DFT results

formula, symmetry, functional, result, observed
GeVO4, I4_1md, r2SCAN+U, theoretical Eg (direct) 1.54 eV, -
Rb2AgSb, Cmcm, r2SCAN+rVV10, total magnetic moment per atom 0.0 Bohr magnetons per atom, -
CaNiF6, R-3m, r2SCAN meta-GGA, calculated density 3.94 g/cm^3; energy relative to competing phases 17 meV/atom; cohesive energy of the solid 4.17 eV atom⁻¹, -
Sn2SiS4, P2_1/c, r2SCAN+rVV10, calculated density 3.83 g/cm^3; energy relative to competing phases 6 meV/atom; cohesive energy of the solid 4.06 eV atom⁻¹, "density 3.869 g/cm³ (monoclinic, X-ray density)"
NaV2F6, P312, r2SCAN+U, total magnetic moment per atom 0.6 Bohr magnetons per atom, -
CaNH, Pnma, DFT (PBE), calculated density 2.53 g/cm^3; cohesive energy of the solid 3.92 eV atom⁻¹, -
Sr2CaO3, C2/c, r2SCAN meta-GGA, heat of formation -3.0 eV atom⁻¹, -
Li5AgS3, Imm2, r2SCANh, atomic volume 16 Å³/atom, -